* (111) surface of cubic bixbyite In₂O₃, initially clean, following adsorption of 10.1 HBr nm⁻², lateral cell area of 1.78 nm²: HSE06//r2SCAN+rVV10 (remark: a rebuilt layer, which a real surface needn't reach) HOMO level of the slab's upper half relative to vacuum -7.89 eV, conduction band edge of the slab's upper half on the absolute (vacuum) scale -4.87 eV